The reaction SiH4(g) → SiH3* + H* (dissociative adsorption) at two top atoms that face each other across a trough (bare Si and bare Si) on H-covered Si(110) surface, apart from the reacting sites (1.25 nm² cell) was studied in transition-state theory on RPBE//r2SCAN+rVV10 (remark: r2SCAN+rVV10 missed its lab check on barriers; a barrierless path may exist), where its log₁₀ of the rate of crossing the barrier from the gas, per free site, in s⁻¹, at p = 1 Torr and T = 400 °C equals 0.7, its log₁₀ of the rate of crossing the barrier from the gas, per free site, in s⁻¹, at p = 1 Torr and T = 600 °C equals 1.5, its log₁₀ of the rate of crossing the barrier from the gas, per free site, in s⁻¹, at p = 1 Torr and T = 800 °C equals 2.0 and its log₁₀ of the rate of crossing the barrier from the gas, per free site, in s⁻¹, at p = 1 Torr and T = 1000 °C equals 2.4.
Within optB88-vdW//rev-vdW-DF2, the reaction Rh(CH3)(PF3)2* + H* → Rh(PF3)2* + CH4* on Rh(100) (remark: the same calculation in rev-vdW-DF2 missed its lab check; a bond is so stretched that an adsorbate may be little more than its pieces; the barrier may be far too high, as the path may not begin at the reactant's lowest pose) is found to have an E_act vs. separately adsorbed reactants of 0.68 eV.
TaSi₂ (space group P6₂22, hexagonal) (C40 structure, in tension along [0001], other stresses relaxed) was studied in r²SCAN (remark: this method missed its lab check; in r2SCAN an instability sets in before the peak), where its ideal tensile strength σ_ideal at the first Cauchy stress maximum equals 38.1 GPa and its σ_ideal/E equals 0.086.
N₂H₄* decomposition to 2 NH₂* on the acetylacetonate-covered Ir(111) surface (3.1 ligands/nm²) (1.61 nm² cell, acac: acetylacetonate) was studied in rev-vdW-DF2 (remark: not checked against measurements; the layer rearranges into a higher form than its reference, and a lower one may exist; the layer rearranges into a lower form than its reference; the layer has a lower arrangement that the search missed; the search may have missed a lower arrangement of the layer), where its energy change of the surface reaction, each species adsorbed on its own equals 0.24 eV.
A nickel atom occupying an aluminum lattice site (NiAl) in alpha-Al₂O₃ (space group R3̄c, rhombohedral) (charge -2, spin 1/2, about C1 symmetry, nucleus: O with 3 Al at 1.77 to 1.87 Å and 1 Ni at 2.00 Å, 2.0 Å from the atom with the most spin) was studied in HSE06, where its isotropic hyperfine parameter a for ¹⁷O equals -6.12 MHz, its axial component of the ¹⁷O hyperfine tensor, (A∥ − A_iso)/2 equals -2.10 MHz, its nuclear quadrupole coupling constant of ¹⁷O equals 2.19 MHz, its nuclear quadrupole coupling asymmetry η equals 0.75, its net unpaired spin inside the atomic Voronoi polyhedron equals 0.004 electrons and its atomic s spin population ρ_s (PAW sphere) equals 0.001 electrons.
Within r²SCAN, an O atom (bonded to 1 In and 2 Ga; 3.93 Å from the defect) at an O vacancy (charge 0; the missing O was bonded to 1 In, 1 Ga and 1 Zn; nearest metals Ga at 1.5 Å, In at 1.8 Å, Zn at 2.5 Å, Ga at 3.3 Å and Ga at 3.5 Å) in amorphous In-Ga-Zn oxide (In:Ga:Zn = 1:4:1) (remark: not checked against measurements; a learned potential made the glass; with the core hole its sign may differ) is found to have an initial-state ΔBE(O 1s) vs. the O mean in the defect-free film of -0.59 eV and a ΔE_B(O 1s, initial state) with respect to the same site in the defect-free cell of -0.18 eV.
Within rev-vdW-DF2, the reaction HCOOH* → COOH* + H* on Ru(0001) precovered with 2.9 tmm per nm² (1.02 nm² cell, tmm: trimethylenemethane) (remark: this method missed its lab check on clean surfaces' barriers; the barrier may be far too high, as the top wasn't joined to the reactant; no saddle, as the path falls straight to the products) is found to have a barrier along the proposed path, relative to the adsorbed reactant of 0.51 eV and a peak energy of the proposed pathway relative to the adsorbed products at infinite separation of 0.99 eV.
interstitial C near the SiO₂/4H-SiC interfaces on both polar faces (model 3) (5.4 Å into the 4H-SiC from interface 2, the C face, (000-1), of 4H-SiC against SiO2, bonded to 1 C + 2 Si at charge +2, bonded to 4 Si at charge -2) was studied in HSE06 (remark: one site in one model; this method missed its lab check), where its E_t − E_v (+2/+1), 4H-SiC equals 0.78 eV, its +2/+1 transition level below the CBM of 4H-SiC equals 2.36 eV, its defect level (+2/+1) above E_V of a-SiO₂ equals 3.49 eV, its E_CBM(a-SiO₂) − ε(+2/+1) equals 3.98 eV, its E_t − E_v (+1/0), 4H-SiC equals 1.53 eV and its +1/0 transition level below the CBM of 4H-SiC equals 1.61 eV.
Within ωB97M-V/SMD//B3LYP-D4 with no outer waters and a literature proton hydration energy, the aqueous-phase deprotonation step [Sr(C₂O₄)(H₂O)₆] → [Sr(C₂O₄)(OH)(H₂O)₅]⁻ + H⁺ (ligand, in any protonation state: oxalate) (remark: this method missed its lab check; the method's mean absolute error on like measurements is 4.1 log units) is found to have a pKa (25 °C) of 15.8 and a Δ_rG° at 25 °C of 90.4 kJ/mol.
initially clean W(100) after adsorption of 1.3 F atoms per nm² (0.80 nm² cell) was studied in r2SCAN+rVV10 (remark: from a provisional projection; r2SCAN+rVV10's magnetism here may be an artefact), where its initial-state average ICOHP of the back bonds to W left unbroken, for surface W that gains 1 added F neighbours equals -2.53 eV and its average back-bond ICOHP to W after surface modification (unbroken bonds, surface W with 1 added F) equals -2.34 eV.
Within r2SCAN with HSE06 band edges, a tellurium atom occupying a selenium lattice site (TeSe) in MgZn₇Se₈ (space group F4̄3m, cubic) (an ordered alloy, on the 16e site with 4 Zn neighbours at a mean 2.47 Å, with the pure elements as reservoirs) (remark: not checked against measurements) is found to have an E_form (E_F at midgap) of 0.68 eV and a favored charge state for the Fermi level at the gap center of 0.00 e.
Within LAK ΔSCF on r2SCAN geometries, an O atom (neighbours Ga at 1.83 Å (which has 4 O), Ga at 1.85 Å (4 O), Zn at 1.96 Å (4 O)) in amorphous oxide of Ga and Zn in the atomic ratio 2:1 (defect-free, quenched sample 8) (remark: not checked against measurements; a learned potential made the glass) is found to have an E_B(O 1s) − ⟨E_B(O 1s, defect-free film)⟩ of 0.11 eV.
The reaction Si-O + NH3 → Si-NH2 + H-O of one molecule with one Si-O bond in amorphous TiSi2O6 (at one 1.6 Å bond picked as typical, with the attacked Si bonded to 4 O, and the leaving O to 1 Si and 2 Ti at angles of 100° and 151° to the bond) was studied in r2SCAN+rVV10 (remark: a learned potential made the glass; other bonds change too; the attacked bond doesn't fully break; includes a lasting rearrangement of the glass), where its zero-point vibrational energy (ZPVE) correction to the saddle-point energy relative to the free molecule and the gas-free glass equals 0.00 eV and its ΔE_ZPE for the reaction (starting from the free gas and the empty glass) equals 0.14 eV.
A Si atom (bonded to 1 H at 1.51 Å, 1 O at 1.68 Å and 2 Si at 2.32 to 2.35 Å; bonded to the added H; 0.3 Å into the Si from the interface) at interstitial H (charge -1; 1.1 Å into the amorphous SiO2 from the interface) in a stack of SiO₂ film on the Si(110) substrate was studied in PBEsol ΔSCF on HSE06 geometries (remark: atoms' shifts narrowly missed their lab check; one small model of the interface; the frozen core made Si's shifts 12% too large in test molecules), where its Si 2p binding energy minus its mean over interior atoms of the silicon without the defect equals 0.11 eV, its initial-state term of the Si 2p XPS chemical shift, measured from the mean peak position within the Si layer of the defect-free model equals -0.37 eV and its Si 2p final-state shift, referenced to the mean peak position in the interior of the pristine Si equals 0.48 eV.
A Zn atom (bonded to 4 O; 2.61 Å from the defect) (the higher in coupling of 2 such) at an O vacancy holding two H (charge +2; as one H on metal and a hydroxyl; the missing O was bonded to 3 In and 1 Zn; nearest metals In at 2.0 Å, Zn at 2.3 Å, In at 2.4 Å, In at 2.8 Å and Zn at 2.8 Å) in amorphous mixed oxide of indium, gallium and zinc in the atomic proportions 2:1:3 was studied in LAK on r2SCAN geometries (remark: such values missed their lab check; a learned potential made the glass; the sign means little, as η is near 1), where its ⁶⁷Zn NQCC (C_Q) equals 30.4 MHz.
Within r2SCAN ΔSCF on r2SCAN+rVV10 geometries, an O atom (in Cl2MoO2; bonded to Mo, and to Si of the surface) of reacted MoO2Cl2 (turned into Cl3MoO2 (with Cl from the slab, on Si)) on Si₀.₅Ge₀.₅(100)-(2×1):Cl with one Cl per dimer atom (coverage 0.82 per nm²) (remark: not checked against measurements; one random arrangement of the alloy; other products may be lower) is found to have an initial-state contribution to the O 1s core-level shift relative to O bonded to Mo in gas-phase MoO₂Cl₂ of 0.23 eV.